wurtzite GaN (P63mc), Fe on Ga's site, charge 0, spin 5/2, about C3v symmetry, nucleus: Ga with 4 N at 1.94 to 1.95 Å, 3.18 Å from the atom with the most spin, mean of 3 alike / DFT-HSE06 / ⁶⁹Ga quadrupole coupling constant 3.35 MHz / EFG asymmetry parameter η 0.04 / spin density integrated over the atom's Voronoi cell 0.008 electrons / integrated s spin density inside the atomic PAW sphere 0.002 electrons / Np↑ − Np↓ in the atom's PAW sphere 0.004 electrons / Nd↑ − Nd↓ in the atom's PAW sphere 0.003 electrons
InGaZnO4 (P2/m), point defect Ir_Ga, Ga and Zn ordered in rows, charge +1, spin 1/2, about Cs symmetry, nucleus: Ga with 5 O at 1.85 to 2.20 Å, 3.43 Å from the atom with the most spin, mean of 2 alike / DD-PBE0 on HSE06 geometries / ⁶⁹Ga quadrupole coupling constant -14.3 MHz / spin density integrated over the atom's Voronoi cell 0.012 electrons
β-Ga2O3 (C2/m), point defect N_i, charge +2, spin 1/2, about C1 symmetry, nucleus: Ga with 4 O at 1.83 to 1.89 Å, 2.86 Å from the atom with the most spin / DFT-HSE06 / ⁶⁹Ga quadrupole coupling constant 14.6 MHz / EFG asymmetry parameter η 0.73 / spin density integrated over the atom's Voronoi cell 0.003 electrons / Nd↑ − Nd↓ in the atom's PAW sphere 0.001 electrons